r²SCAN ΔSCF on r²SCAN+rVV10 geometries gives a C atom (in C8H11O2Si; bonded to 3 H and O; one of 2 alike) of the adsorbed product of the step O-H* + SiPh(OMe)3 → O-SiPh(OMe)2* + MeOH on amorphous SiO2 with 4.1 OH per nm² (coverage 0.69 per nm²) (remark: not checked against measurements; one small patch, and a learned potential made the glass; the surface is metastable, as it has a lower form; the product may have lower forms) a core-level C 1s binding-energy shift (relative to C bonded to 3 H and O in gaseous SiPh(OMe)3) of 0.25 eV, an initial-state part of the C 1s shift (relative to C bonded to 3 H and O in gaseous SiPh(OMe)3) of 0.76 eV and a final-state (screening) part of the C 1s shift (relative to C bonded to 3 H and O in gaseous SiPh(OMe)3) of -0.51 eV.